Calculated properties

tetragonal BrClEu$_{2}$F$_{2}$ (P4mm), at a temperature of 300 K by r2SCAN → frequency below which heat is carried in 100 nm grains (50%) 57 cm-1, frequency below which heat is carried in 100 nm grains (90%) 230 cm-1
trigonal B$_{2}$F$_{2}$O$_{3}$Pb (P31m) by r2SCAN → strongest infrared line 939 cm-1, strongest infrared line's intensity 2474 km/mol, total infrared intensity 6676 km/mol, highest polar longitudinal frequency 1143 cm-1
tetragonal CrO$_{6}$SbTi (P4$_{2}$nm), at a temperature of 600 K by r2SCAN+U → median free path (heat carriers) 36 nm, median speed (heat carriers) 4.2 km/s, median lifetime (heat carriers) 7.9 ps
tetragonal CuInSiTe$_{4}$ (I$\bar{4}$) by r2SCAN+rVV10 → isochoric specific heat at 298 K 0.231 J/(g K)
orthorhombic AgBaLaSeTe$_{2}$ (Cmcm) by r2SCAN and r2SCAN+rVV10 → highest polar longitudinal frequency 179 cm-1
orthorhombic F$_{4}$Ir (Fdd2) by r2SCAN and HSE06 → largest longitudinal e 0.34 C/m², largest longitudinal d 10.4 pC/N, largest shear d 8.5 pC/N, size of hydrostatic d 9.5 pC/N, largest longitudinal g 297 mV m/N, largest thickness coupling k2 9.4 %
alpha-Cl$_{2}$Zn by r2SCAN and r2SCAN+rVV10 (remark: signs depend on the cell's orientation) → Pockels coefficient (r63) -3.15 pm/V, Pockels coefficient (r41) -2.26 pm/V
monoclinic ordered Bi$_{2}$Se$_{2.5}$S$_{0.5}$ (C2/m) by HSE06 with spin–orbit coupling → undoped conductivity over relaxation time (300 K) 0.68 ×10¹⁸ per Ω m s, undoped conductivity over relaxation time (600 K) 3.4 ×10¹⁸ per Ω m s, undoped conductivity over relaxation time (900 K) 8.0 ×10¹⁸ per Ω m s
VCo3 (Pm-3m) by r2SCAN → highest mode slope 3.3 cm-1/GPa, highest mode Gruneisen parameter 2.88, least Gruneisen parameter of modes from 50 cm-1 2.01, bulk modulus 222 GPa
Sr2CaSnSe4 (P2/m), at 600 K by r2SCAN+rVV10 → median free path (heat carriers) 6.8 nm, median speed (heat carriers) 2.0 km/s, median lifetime (heat carriers) 3.2 ps
tetragonal SiS2 (I-42d) by r2SCAN → rms displacement at 298 K (Si, c) 0.094 Å, rms displacement at 298 K (Si, perpendicular to c) 0.095 Å, rms displacement at 298 K (S, c) 0.119 Å, rms displacement at 298 K (S, perpendicular to c) 0.105 Å
tetragonal Ge$_{2}$Mo, at a temperature of 300 K by r2SCAN → median free path (heat carriers) 24 nm, median speed (heat carriers) 2.7 km/s, median lifetime (heat carriers) 11 ps
monoclinic ordered Hg$_{0.5}$Cd$_{0.5}$Te (Cm) by r2SCAN+rVV10 → formation energy -0.33 eV per atom
zeta-O$_{5}$V$_{2}$, electrons in the conduction band by HSE06 with spin–orbit coupling → Seebeck coefficient at 600 K (doping 1e+18 per cm³) -681 μV/K, Seebeck coefficient at 600 K (doping 1e+19 per cm³) -483 μV/K, Seebeck coefficient at 600 K (doping 1e+20 per cm³) -284 μV/K, Seebeck coefficient at 600 K (doping 1e+21 per cm³) -83 μV/K
triclinic B$_{2}$FeO$_{6}$Sn (P$\bar{1}$), at a temperature of 600 K by r2SCAN+U → frequency below which heat is carried (50%) 92 cm-1, frequency below which heat is carried (90%) 240 cm-1
CaCuScTe3 (P21/m) by HSE06 with spin–orbit coupling → undoped carriers of each sign (600 K) 4.9e+16 per cm³, undoped carriers of each sign (900 K) 9.2e+17 per cm³